Computed values

NVZr (space group P4/nmm) by PBEsol => mean density of states in a window of roughly ±0.2 eV centred on E_F 0.435 states/eV per atom, polycrystalline shear modulus in the Voigt-Reuss-Hill approximation 140.4 GPa, E_VRH 350.9 GPa, second-order elastic constant C11 398.3 GPa, second-order elastic constant C12 180.3 GPa, second-order elastic constant C13 124.7 GPa
calcium iodide (space group Pnnm) by PBEsol => electron effective mass 0.63 m_e
Mg4Ag3Au (space group Im-3m) by PBE => mean density of states in a window of roughly ±0.4 eV centred on E_F 0.297 states/eV per atom, highest zone-center phonon frequency of the computed cell 243.8 cm-1, energy relative to the composition-weighted average of MgAg and MgAu in their Pm-3m forms -3.685 meV per atom
alpha-zirconium, at p = 1.5 GPa by r2SCAN => mean density of states in a window of roughly ±0.2 eV centred on E_F 0.826 states/eV per atom, average Fermi velocity 3.833 10⁵ m/s
GaInSb2 (space group P4/mmm) by PBE+SOC (remark: doubtful) => average Fermi velocity 9.161 10⁵ m/s
Al2AsGaP2 (space group I-4m2) by GFN1-xTB (tight binding) => volume per atom 21.8 Å^3/atom
δ′-niobium mononitride (space group P63/mmc), under biaxial strain of +2.4% in the (0001) plane, other dimensions fixed by PBEsol => bulk resistivity × MFP, basal plane 22.78 10⁻¹⁶ Ω m², ρλ product along [001] 15.04 10⁻¹⁶ Ω m², strain energy per atom 29.87 meV per atom, avg. in-plane stress (+ = tension) 17.99 GPa
N3VZr2 (space group I4/mmm) by LDA (remark: not the ground state) => calculated energy band gap 0.00 eV
MgS2 (space group Pa-3) by LAK => electron effective mass 0.78 m_e
2H-aluminum nitride, at p = 4.5 GPa by mBJ => harmonic mean of the directional hole effective masses 0.754 m_e
rutile stannic oxide (space group P42/mnm), TiO2 (rutile) type input geometry by PBEsol => K_0 192 GPa [experiment: bulk modulus = 200 GPa (cassiterite, isothermal)]
sodium arsenide (space group P63/mmc) by HSE06@PBE => calculated energy band gap 0.76 eV